With r²SCAN+U, we obtain for RbCe2Br7 (space group Cmmm) a formation energy from the elements of -2.17 eV/atom.
With DFT-r2SCAN, we obtain for tetragonal ScZr₂Cu (space group I4/mmm) a formation energy from the elements of -0.09 eV/atom.
With DFT-r2SCAN, we obtain for triclinic Cs₂Li₂B₂P₄O₁₅ (space group P-1) a formation energy from the elements of -2.52 eV/atom.
With r²SCAN+rVV10, we obtain for tetragonal SrCaTe₂ (space group P4/mmm) a formation energy from the elements of -1.96 eV/atom.
With DFT-r2SCAN, we obtain for Zn5Ga4Al (space group Pmmn) a formation energy from the elements of 0.08 eV/atom.
With DFT-r2SCAN, we obtain for hexagonal Zr₂PTe (space group P6₃/mmc) a formation energy from the elements of -1.37 eV/atom.
Calculations on orthorhombic Hf₆Fe₅Co (space group Immm) with DFT-r2SCAN yield a formation energy from the elements of -0.18 eV/atom.
Calculations on AcCuCl4 (space group I41/a) with r²SCAN+rVV10 yield a formation energy from the elements of -2.13 eV/atom.